Benchmark for YRu2 (P63/mmc)

Band gap. Calculations give 0.00 eV with MS1, 0.00 eV with HSE06, 0.00 eV with r2SCAN+SOC, 0.00 eV with PBEsol, 0.00 eV with r2SCAN, 0.00 eV with LAK, 0.00 eV with AM05, 0.00 eV with PBE and 0.00 eV with r2SCAN+rVV10. Experiment gives 0 eV (C14, a metal, no gap).

Lattice constant a. Calculations give 5.225 Å with r2SCAN. In the lab it is 5.256 Å (C14) and 5.257 Å (MgZn2 type (C14)).

Lattice constant c. Calculations give 8.942 Å with r2SCAN. In the lab it is 8.792 Å (C14) and 8.853 Å (MgZn2 type (C14)).